Calculated properties

PdNiGe (space group Pmn2₁), (100) facet, 3.9 Å thick film by GGA-PBE -> density of states within about 0.2 eV of the Fermi level 0.884 states/eV per atom
CuSnAs₂ (space group I4̄2d) by rev-vdW-DF2 (remark: doubtful: it includes the strain energy of another functional's geometry) -> formation energy 0.02 eV per atom
GeSb₂Se₄ (space group R3m) by rev-vdW-DF2 -> volume 26.0 Å³ per atom
CsKF2 (space group P4/mmm), (110) surface, 8.6 Å film by HSE06@PBE -> calculated band gap 6.21 eV